Simulation summary

Formula  Symmetry  Case  Theory  Result
InAl₃N₄  Pmn2₁  -  HSE06  theoretical band gap 3.93 eV
(001) CrTi₂₃O₄₈ surface  P1  on: anion  r²SCAN+U  anion-site adsorption energy of CH₃ -0.03 eV
K₂Sc₄SnS₈  C2/m  -  r²SCAN+rVV10  crystallographic density Dx 3.08 g/cm³; atomization energy per atom 5.00 eV/atom
FeNi₁₂Ga₂Sb  I4/mmm  -  r2SCAN  total magnetic moment per atom 0.49 μB/atom